DFT results

r2SCAN meta-GGA run on Al₂GaIn₃Sb₆ in P2, Zn(Al), 1 in 4 finished: unit-cell parameter a = 6.313 Å, lattice parameter b = 6.371 Å, cell length c = 10.02 Å, mean dopant-site bond length (CN = 4) = 2.650 Å, change in cell volume per atom = -0.560 %
MS0 run on φ-AgIn2 in I4/mcm, Ni substituting for In, 1 in 16 (remark: doubtful: it includes the strain energy of another functional's geometry) finished: substitution energy E_sub = 0.81 eV
MACE-MPA-0 (machine-learned potential) run on TiMn7In in Imm2 (remark: doubtful: it relaxed to a cell whose proportions differ from the given one's by over 8%) finished: isotropic shear modulus μ (Hill approximation) = 55.76 GPa, E_VRH = 146.1 GPa, largest normal-mode wavenumber at the simulation cell's Brillouin-zone center = 237.3 cm^-1, formation energy referenced to the I4/mmm phases of Ti₈In and Mn₈In = -48.91 meV atom⁻¹, νH = 0.310, longitudinal wave speed cL in a polycrystal = 5.023 km s⁻¹
HSEsol+SOC run on Ti4IrRh in P4/mmm, (101) surface, 11.6 Å film finished: density of states N(E) averaged over approximately EF ± 0.2 eV = 0.555 states/eV per atom